Relaxed structures from a DFT study of the gas-phase ligand exchange RhCl(CO)2 + GeH4 → RhH(CO)2 + GeH3Cl

They can include metastable forms and fragments. Learned potentials proposed many of the starting structures.

An intermediate (2 C, 1 Cl, 1 Ge, 4 H, 2 O and 1 Rh atoms, singlet), relaxed in ωB97X-D3(BJ):
11
pbc="F F F"
Rh 0.463 0.775 0.143
C -0.202 0.838 1.966
O -0.59 0.874 3.026
C 1.137 0.711 -1.676
O 1.531 0.67 -2.734
Cl 2.533 1.544 0.877
Ge -0.81 -1.222 -0.255
H 0.205 -2.306 0.157
H -2.067 -1.343 0.62
H -1.202 -1.425 -1.727
H -0.997 0.884 -0.398

The reactants' complex (2 C, 1 Cl, 1 Ge, 4 H, 2 O and 1 Rh atoms, singlet), relaxed in ωB97X-D3(BJ):
11
pbc="F F F"
Rh 0.425 0.673 0.149
C 1.915 -0.401 -0.189
O 2.813 -1.067 -0.408
C 1.242 1.586 1.636
O 1.682 2.145 2.515
Cl -1.466 1.957 0.497
Ge -1.363 -1.006 -0.743
H -0.838 -2.227 -1.512
H -0.259 0.114 -1.304
H -2.624 -0.432 -1.379
H -1.528 -1.34 0.737
